compound  space group  case  method  remark  result
wurtzite zinc(II) oxide  -  diffusion of interstitial beryllium, q = +2  RPA+ on HSE06's orbitals  this method missed its lab check  barrier height for (0 0 1) in-plane migration 0.73 eV
zinc-blende ZnTe  -  diffusion of interstitial silicon, q = 0  r²SCAN  this method missed its lab check  energy barrier for migration in three dimensions 0.70 eV
GaP  -  N migration by the interstitial mechanism, zinc-blende, charge 0, unpaired electrons: 1  RPA+ on HSE06's orbitals  The program warned of lost_moment  energy barrier for migration in three dimensions 1.50 eV
C  -  As migration by the interstitial mechanism, diamond-cubic, charge +1, unpaired electrons: 2  RPA+ on r2SCAN's orbitals  If the spin changes on the way, to 0 unpaired electrons, the barrier in r2SCAN could be as low as 7.98 eV; If the spin changes on the way, to 0 unpaired electrons, the barrier in HSE06 could be as low as 7.86 eV; The program warned of lost_moment  energy barrier for migration in three dimensions 8.19 eV
zinc-blende boron nitride  -  diffusion of interstitial iron, q = 0, unpaired electrons: 2  RPA+ on r2SCAN's orbitals  this method missed its lab check  energy barrier for migration in three dimensions 0.99 eV
ordered crystalline IGZO  P2/m, #10  diffusion of interstitial hydrogen, q = +1  HSE  -  E_m along [0 1 0] 0.39 eV
zinc-blende gallium(III) arsenide  F-43m, #216  diffusion of interstitial nitrogen, q = -1  r²SCAN  -  3D migration energy barrier E_m 1.61 eV
rutile titania  P4_2/mnm, #136  diffusion of interstitial sodium, q = +1  HSE  -  E_m along [0 0 1] 0.27 eV